Computed values

formula  symmetry  system  functional  off-centre shift of cadmium relative to the lattice site [Å]
zinc-blende GaAs  F-43m  Cd on Ga's site, charge -1  DFT-r2SCAN  0.00